Computed values

| crystal | case | functional | remark | result |
|---|---|---|---|---|
| bare Ru(0001) | reaction MoCl5 → MoCl4* + Cl*, 1.01 nm² cell | rev-vdW-DF2//r2SCAN+rVV10 | r2SCAN+rVV10 missed its lab check on barriers | activation barrier from the adsorbed state 0.15 eV; TS energy relative to separated reactants -5.08 eV |
| 4H-SiC(0001), with one H on each top Si atom | etch step (*C)3SiH + HF(g) → (*C)2SiHF + *CH (HF breaking the Si-C back bond), 0.98 nm² cell | rev-vdW-DF2//r2SCAN+rVV10 | r2SCAN+rVV10 missed its lab check on barriers; on the hexagonally stacked one of this polytype's two terraces | activation energy from the adsorbed state 2.23 eV; barrier height relative to the separated reactants 2.15 eV; reverse barrier 1.51 eV |
| otherwise Cl-covered Si(001)-2×1 | reaction CH3* + H* → CH4(g) (recombinative desorption) at the two atoms of one dimer (Si-CH3 and Si-H), 2.36 nm² cell | HSE06-D3(BJ)//r2SCAN+rVV10 | r2SCAN+rVV10 missed its lab check on barriers; the reference surface relaxed to a lower form | reaction barrier 2.81 eV; transition-state energy relative to the adsorbed products 0.94 eV |
| OH-terminated amorphous SiO2 (4.1 OH nm⁻²) | etch step (*O)2Si(OH)2 + H2O(g) → (*O)Si(OH)3 + *OH (H2O breaking the Si-O back bond, with a neighbouring group of the surface as the proton's relay; once the site has reacted with 1 H2O), scission of the 1.64 Å bond at the Si with starting Si-O bonds of 1.62, 1.63, 1.63 and 1.64 Å, in-plane cell area 1.45 nm² | RPBE//r2SCAN+rVV10 | r2SCAN+rVV10 missed its lab check on barriers; one patch of a glass that a learned potential made; one site of one small amorphous model; the surface is metastable, as it has a lower form | activation energy from the adsorbed state 2.18 eV; barrier height relative to the separated reactants 1.82 eV; reverse barrier 2.02 eV |
| hydroxylated wurtzite ZnO(0001) surface with a bridging OH density of 5.6 nm⁻² | reaction O-H* + O-ZnEt* → (O)2Zn* + C2H6 (later ligand exchange; following O-H* + ZnEt2 → O-ZnEt* + C2H6; the grafted Zn is bonded to one O and one OH of the surface), 1.08 nm² surface cell | r2SCAN+rVV10 | this method missed its lab check on barriers; may be largely strain; the polar slab has an unscreened field | activation energy barrier (E_a) 1.43 eV; barrier for the back reaction of the adsorbed products 0.74 eV |
| otherwise H-terminated GaN(0001) slab with its in-plane lattice constants strained by −3.0% | reaction NH2* + H* → NH3(g) (recombinative desorption) at two neighbouring top atoms (Ga-NH2 and Ga-H), H adatoms at 0.75 per surface atom, 0.99 nm² cell | rev-vdW-DF2//r2SCAN+rVV10 | r2SCAN+rVV10 missed its lab check on barriers; the surface rearranged as it relaxed | activation energy barrier (E_a) 1.58 eV; barrier for the back reaction of the adsorbed products 0.44 eV; overall reaction barrier, maximum energy rise from any state to a subsequent state, including product desorption 2.75 eV |
| H-terminated Si(001)-(2×1) except at the reaction site | reaction SiH4(g) → SiH3* + H* (dissociative adsorption) at the two atoms of one dimer (bare Ge and bare Ge), 2.36 nm² surface cell | RPBE//r2SCAN+rVV10 | r2SCAN+rVV10 missed its lab check on barriers | activation energy from the adsorbed state 0.62 eV; transition state energy with respect to the isolated reactants 0.69 eV; reverse barrier 1.83 eV; overall energy barrier (largest rise from any state to a later one) 0.69 eV |
| amorphous HfO2 with 6.7 OH per nm² | reaction O-H* + Hf(MeCp)2Me2 → O-Hf(MeCp)2Me* + CH4 (Hf(MeCp)2Me2 = dimethylbis(methylcyclopentadienyl)hafnium) at a full inhibitor layer of aniline (bound by aniline + OH* → C6H6N* + H2O; 4.2 per nm²), 1.19 nm² cell | rev-vdW-DF2//r2SCAN+rVV10 | not checked against measurements; crowded by its periodic images; from a constrained structure, not a true saddle; one patch of a glass that a learned potential made | activation barrier from the adsorbed state 5.21 eV |
| hydroxylated MgO(111) whose bridging OH density is 13.1 nm⁻² | reaction OH* + MeSO3H → O3SMe* + H2O (surface group's replacement), 0.91 nm² surface cell | RPBE//r2SCAN+rVV10 | not checked against measurements; a higher saddle may lie on the way; a lower path may exist; the saddle covers only a later part of the step; the saddle may be that of another motion | activation barrier from the start of the path 0.44 eV; transition state energy with respect to the isolated reactants -0.43 eV; backward barrier from an intermediate 0.08 eV |
| amorphous Si3N4, surface groups: 4.3 NH2/nm² + 4.3 NH/nm² | reaction N-H* + Si2H6 → N-SiH2(SiH3)* + H2, 1.16 nm² supercell | ωB97M-V//r2SCAN+rVV10 | r2SCAN+rVV10 missed its lab check on barriers; a lower path may exist; its edge-sharing tetrahedra may be unusually reactive; one patch of a glass that a learned potential made; the slab has a lower form | activation barrier from the adsorbed state 1.59 eV; TS energy relative to separated reactants 1.01 eV |
| clean Ge(001)-2×1 | reaction PH3(g) → PH2* + H* (dissociative adsorption) at the two atoms of one dimer (bare Ge and bare Ge), 2.56 nm² cell | HSE06-D3(BJ)//r2SCAN+rVV10 | r2SCAN+rVV10 missed its lab check on barriers | activation energy from the adsorbed state 0.97 eV; transition state energy with respect to the isolated reactants -0.16 eV; reverse barrier 1.45 eV |
| Al(111) with a terrace F coverage of 8.2 nm⁻² | etch step *AlF + *F → AlF2(g) (the Al is an adatom, and takes F from the terrace), 1.10 nm² surface cell | RPBE//r2SCAN+rVV10 | not checked against measurements; other bonds change too | activation barrier relative to the initial state 0.07 eV; E_TS − E_products(ads) 0.60 eV |
| pristine Mo(110) | reaction C6H9* + H2O → hexyne + OH* at a full inhibitor layer of 3-hexyne (bound by hexyne → C6H9* + ½ H2; 3.3 per nm²), 1.54 nm² supercell | rev-vdW-DF2//r2SCAN+rVV10 | r2SCAN+rVV10 missed its lab check on layers' densities and losses | activation barrier from the adsorbed state 0.47 eV; TS energy relative to separated reactants 0.06 eV; final-state energy with products adsorbed, relative to reactants at infinite separation -0.93 eV; overall reaction energy, separated reactants to separated products 1.03 eV; energy of desorption of the volatile product 1.95 eV |
| amorphous Ta2O5 surface with an OH density of 4.7 nm⁻² | reaction MoF6 → MoF5* + F* (with one of the surface's O pulled off it and onto the Mo in the product's settled form), 1.27 nm² supercell | optB88-vdW//r2SCAN+rVV10 | r2SCAN+rVV10 missed its lab check on barriers; includes a surface proton's move; one patch of a glass that a learned potential made; the slab has a lower form | activation barrier from the adsorbed state 0.53 eV |
| bare NiSi(010), in the setting Pnma, whose b is the shortest axis | reaction BuSH → SBu* + H* (by S-H scission; BuSH = butanethiol), 1.13 nm² cell | rev-vdW-DF2//r2SCAN+rVV10 | r2SCAN+rVV10 missed its lab check on barriers; the slab has a lower form | activation barrier from the adsorbed state 0.04 eV; TS energy relative to separated reactants -1.13 eV |
| amorphous Al2O3 surface with an OH density of 7.2 nm⁻² | reaction O-H* + Mo(PhEt)2 → O-Mo(PhEt)(PhEt·H)* (Mo(PhEt)2 = bis(ethylbenzene)molybdenum) at a full inhibitor layer of acetylacetone (enol) (bound by Hacac + OH* → C5H7O2* + H2O; 3.6 per nm²), 1.11 nm² supercell | HSE06-D3(BJ)//r2SCAN+rVV10 | not checked against measurements; a higher saddle may lie on the way; crowded by its periodic images; one patch of a glass that a learned potential made; the slab has a lower form | activation barrier from the adsorbed state 5.17 eV |
| amorphous WO3 slab with a surface OH density of 4.1 per nm², modeling the native oxide on tungsten | reaction Ru(dmbd)(CO)3 → Ru(dmbd)(CO)2* + CO (Ru(dmbd)(CO)3 = tricarbonyl(2,3-dimethylbutadiene)ruthenium), 1.46 nm² supercell | r2SCAN+rVV10 | this method missed its lab check on barriers; a lower path may exist; one patch of a glass that a learned potential made | activation barrier from the adsorbed state 1.60 eV; TS energy relative to separated reactants 0.76 eV |
| hydroxylated monoclinic ZrO2(001) with 7.5 bridging OH/nm² | reaction O-H* + HfCl4 → O-HfCl3* + HCl (first ligand exchange), 1.07 nm² surface cell | rev-vdW-DF2//r2SCAN+rVV10 | r2SCAN+rVV10 missed its lab check on barriers; a higher saddle may lie on the way; a lower path may exist; the saddle covers only a later part of the step | activation energy from the adsorbed state 1.18 eV; transition state energy with respect to the isolated reactants -1.11 eV; barrier for the back reaction of the adsorbed products 0.60 eV |
| a-TiO2 (4.1 OH/nm²) after the reaction O-H* + Ru(EtCp)2 → O-Ru(EtCp)* + EtCpH | reaction Ru(EtCp)* + H2 → RuH* + EtCpH, 1.46 nm² supercell | HSE06-D3(BJ)//r2SCAN+rVV10 | not checked against measurements; a lower path may exist; includes a rearrangement of the surface; one patch of a glass that a learned potential made; the adsorbed molecule has a nearly broken bond; the saddle may be that of another motion | activation barrier from the adsorbed state 4.09 eV |
| H-covered GaP(001)-2×2 | reaction Ga(CH3)3(g) + H* → Ga(CH3)2* + CH4(g) (exchange with a surface group; the molecule's C atom bonds to the surface group's H atom, and the rest of the molecule stays on the surface) at a surface P atom, a single H on every dimer, surface cell of 1.18 nm² | HSE06-D3(BJ)//r2SCAN+rVV10 | not checked against measurements | activation energy from the adsorbed state 1.20 eV; transition state energy with respect to the isolated reactants 0.15 eV; barrier for the back reaction of the adsorbed products 1.26 eV; overall reaction barrier, maximum energy rise from any state to a subsequent state, including product desorption 1.20 eV |
| AlN(0001) with three NH2 and one NH3 per four surface Al atoms | reaction Ru(dmbd)(CO)3 → Ru(dmbd)(CO)2* + CO (Ru(dmbd)(CO)3 = tricarbonyl(2,3-dimethylbutadiene)ruthenium), 1.00 nm² supercell | optB88-vdW//r2SCAN+rVV10 | r2SCAN+rVV10 missed its lab check on barriers; a lower path may exist; the polar slab has an unscreened field; the saddle may be that of another motion | activation barrier from the adsorbed state 1.76 eV; TS energy relative to separated reactants 0.96 eV |
| clean Si(001)-(2×1) with a top layer of Sb | reaction Sn (adatom) + Sb (top layer) → Sn (top layer) + Sb (adatom) (an adatom's exchange into the top layer), 2.36 nm² surface cell | rev-vdW-DF2//r2SCAN+rVV10 | not checked against measurements; a spin crossing wasn't calculated; the path was followed in a higher electronic state | activation energy barrier (E_a) 0.98 eV; reverse barrier 0.18 eV |
| bare Rh(111) | reaction H2O → OH* + H* (dissociative adsorption), 0.99 nm² cell | r2SCAN+rVV10 | this method missed its lab check on barriers; r2SCAN+rVV10's magnetism here may be an artefact | activation energy from the adsorbed state 0.98 eV; transition state energy with respect to the isolated reactants 0.35 eV; reverse barrier 1.03 eV |
| bare W(110) | reaction RuCp2 → C10H9Ru* + H* (by C-H scission; RuCp2 = bis(cyclopentadienyl)ruthenium), 1.13 nm² cell | optB88-vdW//r2SCAN+rVV10 | r2SCAN+rVV10 missed its lab check on barriers; crowded by its periodic images; the adsorbed molecule has a nearly broken bond | activation barrier from the adsorbed state 0.12 eV |